First-principles data

Zr2TaRh (Cmmm) was studied in BEEF-vdW, where its atomic volume equals 19 Å^3/atom.